Computed values

1. the aqueous cleavage of the Ga-O bond of Ga(OH)2(H2O)-OIn(OH)2(H2O) (a cluster model of an oxide of In, Ga, Zn or Sn, such as IGZO or ITO) by HF2⁻, 3 further explicit waters, etchant at 1 mol/L, a path on which the metal first binds the new group: r²SCAN-D4/SMD//B3LYP-D4 (remark: this method missed its lab check; the change with temperature is unreliable; rough, as its top isn't a saddle; the metal has fewer neighbors than in many solids, so may react far more easily than its film; the metal may hold too few waters; ωB97M-V's barriers on metals are below measured ones; forms with a further bridge, which can be much lower, were left out) log10 of the Eyring rate constant per bond (s⁻¹) at 80 °C and 1 M etchant 7.1
2. F⁻-assisted H2O2 oxidation of the Si–H bond in SiF3-H in water, 3 additional explicit water molecules, 1 M preassociated etchant, stepwise oxidation: LC-ωPBE-D3(BJ)/SMD//B3LYP-D4 (remark: this method missed its lab check; the change with temperature is unreliable) lg(k/s⁻¹) per bond from Eyring theory at 80 °C and c(preassociated etchant) = 1 mol/L -1.1
3. H3PO4-aided aqueous hydrolysis of Si-O in Si(CH2SiH3)(OH)2-OSiH3, a cluster model of a low-κ film or a silane monolayer, 3 additional explicit H₂O, etchant at 1 mol L⁻¹, associative reaction path: PBE0-D3(BJ)/SMD//B3LYP-D4 (remark: this method missed its lab check; the change with temperature is unreliable) log10 of the Eyring rate constant per bond (s⁻¹) at 80 °C and 1 M etchant -2.9, log10 of the Eyring rate constant per bond (s⁻¹) at 160 °C and 1 M etchant -2.0
4. Ge-Si bond breaking by F⁻(aq) in SiGe modeled as a GeH2(SiH3)-SiH3 cluster, no extra explicit H2O, [etchant] = 1 M, direct route, no adduct: DLPNO-CCSD(T)/CBS//B3LYP-D4 plus ωB97M-V/SMD solvation (remark: this method missed its lab check; the change with temperature is unreliable; rough, as its top isn't a saddle; with so few waters the barrier may be far off; ωB97M-V's barriers for Ge and SiGe are far above those from measured etch rates) log10 of the Eyring rate constant per bond (s⁻¹) at 80 °C and 1 M etchant -2.9
5. the aqueous cleavage of the Si-O bond of SiF3-OSi(NH2)3 (a cluster model of silicon oxynitride) by water (helped by H3PO4), 3 further explicit waters, etchant at 1 mol/L, associative path: LC-ωPBE-D3(BJ)/SMD//B3LYP-D4 (remark: this method missed its lab check; the change with temperature is unreliable; another of the molecules may react from a side branch more easily) log10 of the Eyring rate constant per bond (s⁻¹) at 80 °C and 1 M etchant 6.7, log10 of the Eyring rate constant per bond (s⁻¹) at 160 °C and 1 M etchant 7.6
6. the aqueous cleavage of the Sn-O bond of Sn(OH)3-OIn(OH)2(H2O) (a cluster model of an oxide of In, Ga, Zn or Sn, such as IGZO or ITO) by HF with H3O⁺, 3 further explicit waters, etchant at 1 mol/L, its parts already together, a path on which the metal first binds the new group: r²SCAN-D4/SMD//B3LYP-D4 (remark: this method missed its lab check; the change with temperature is unreliable; the metal has fewer neighbors than in many solids, so may react far more easily than its film; the metal may hold too few waters; ωB97M-V's barriers on metals are below measured ones; forms with a further bridge, which can be much lower, were left out) lg(k/s⁻¹) per bond from Eyring theory at 80 °C and c(preassociated etchant) = 1 mol/L 4.9
7. GeH(OH)2-GeH3 germanium cluster model with its Ge-Ge bond oxidized by H2O2 and NH3 in aqueous solution, 3 additional explicit water molecules, 1 M preassociated etchant, stepwise oxidation: LC-ωPBE-D3(BJ)/SMD//B3LYP-D4 (remark: this method missed its lab check; the change with temperature is unreliable; ωB97M-V's barriers for Ge and SiGe are far above those from measured etch rates) lg(k/s⁻¹) per bond from Eyring theory at 80 °C and c(preassociated etchant) = 1 mol/L -9.0
8. aqueous cleavage of the Si-O bond of SiF-O at a corner of the cube Si8O12, whose other corners bear H (a cluster model of SiO2) by water (helped by H3PO4), 3 additional explicit H₂O, etchant at 1 mol L⁻¹, associative reaction path: ωB97M-V/C-PCM//B3LYP-D4 (remark: this method missed its lab check; the change with temperature is unreliable) log10 of the Eyring rate constant per bond (s⁻¹) at 80 °C and 1 M etchant -1.8, log10 of the Eyring rate constant per bond (s⁻¹) at 160 °C and 1 M etchant -1.2